First-principles data

r²SCAN+rVV10 run on Cs2TeCl4F2 [No. 139] finished: average volume per atom = 28.9 Å³ per atom
r²SCAN run on ordered In0.5Ga0.5 [No. 11] finished: mean net atomic charge of In from Bader analysis = 0.20 e, mean net atomic charge of Ga from Bader analysis = -0.20 e
r²SCAN run on Sr6Se5S [No. 12] finished: r2SCAN band gap without spin-orbit coupling = 2.66 eV
r²SCAN run on Li4Be3(PO4)3I [No. 218] finished: dE_g/dP = 72.3 meV/GPa, computed band gap volume deformation potential = -5.38 eV, computed aV (lowest direct gap) = -5.38 eV, B = 74.4 GPa
r²SCAN run on AgCuP2O6 [C2/c] finished: mean net atomic charge of Ag from Bader analysis = 0.74 e, mean net atomic charge of Cu from Bader analysis = 0.77 e, mean net atomic charge of P from Bader analysis = 3.86 e, mean net atomic charge of O from Bader analysis = -1.54 e
r²SCAN run on FeRuIr2 [No. 47] finished: Fermi-level density of states g(EF) in the presence of SOC = 0.80 per eV per atom, spin-orbit-corrected cohesive energy E_coh = 5.94 eV atom⁻¹
r²SCAN run on BaIr2B2 [Fddd] finished: mean net atomic charge of Ba from Bader analysis = 1.30 e, mean net atomic charge of Ir from Bader analysis = -0.69 e, mean net atomic charge of B from Bader analysis = 0.04 e
r²SCAN run on anti-ThCr2Si2-type La2BiO2 finished: shear elastic modulus = 31.3 GPa, E = 80.7 GPa, Poisson's ratio ν = 0.29, calculated density = 7.27 g/cc, B = 63.2 GPa, universal anisotropic index = 0.38
HSE06 run on Sr3ZnPtO6 [No. 167] finished: computed direct band gap = 4.49 eV, computed Eg (with SOC) = 4.28 eV, computed lowest direct energy gap with spin–orbit effects = 4.34 eV
r²SCAN run on Sr2Ir3PdSn4 [No. 115] finished: mean net atomic charge of Sr from Bader analysis = 1.44 e, mean net atomic charge of Ir from Bader analysis = -1.37 e, mean net atomic charge of Pd from Bader analysis = -0.64 e, mean net atomic charge of Sn from Bader analysis = 0.47 e
r²SCAN+rVV10 run on C22H36CuN6O12 [No. 2] finished: mean net atomic charge of N from Bader analysis = -1.32 e, mean net atomic charge of H from Bader analysis = 0.17 e, mean net atomic charge of Cu from Bader analysis = 1.24 e, mean net atomic charge of C from Bader analysis = 0.70 e, mean net atomic charge of O from Bader analysis = -1.25 e
r²SCAN run on LaYNiPd [No. 38] finished: PDOS(EF) of lanthanum 5d orbitals per eV per atom of La = 0.76, PDOS(EF) of lanthanum 4f orbitals per eV per atom of La = 0.083, PDOS(EF) of yttrium 4d orbitals per eV per atom of Y = 0.76, PDOS(EF) of nickel 3d orbitals per eV per atom of Ni = 0.31, PDOS(EF) of palladium 4d orbitals per eV per atom of Pd = 0.087
r²SCAN run on HoSnGe [No. 63] finished: density of electronic states at εF = 0.39 per eV per atom
r²SCAN+U run on Zn2MnWO6 [No. 146] finished: bulk modulus = 145 GPa
r²SCAN run on Eu8In3 [No. 2] finished: volume magnetization μ0M = 1.72 T, spin polarization at EF = 89 %
r²SCAN run on Y2Pt4Ga3 [No. 64] finished: number of 4p electrons per gallium atom in filled states = 2.3, EF-referenced center of mass of the occupied Ga 4p partial DOS = -3.88 eV